First-principles data

rev-vdW-DF2 gives the reaction MoHCp2* → MoH(Cp)* + (Cp)* on Mo(110) (remark: the saddle has no imaginary mode on a rigid slab) a Mo–C distance in the transition state, breaking bond of 3.03 Å, a net Bader charge of the adsorbate at the transition state of -1.28 e and a ZPE correction to the forward barrier of 0.01 eV.